According to SCAN, Ca₂Ag (#189) has a theoretical VBM–CBM gap of 0.0 eV.

At the HSE06 hybrid DFT level, Pb₅Se₄Te (#160) shows a theoretical VBM–CBM gap of 1.5 eV.

At the rVV10 level, C₁₁H₂₄Cl₆Al₂Te₂ (#2) shows a theoretical VBM–CBM gap of 3.8 eV.

At the GGA-PBEsol level, TiRu₂MoN₄ (#156) shows a theoretical VBM–CBM gap of 0.0 eV.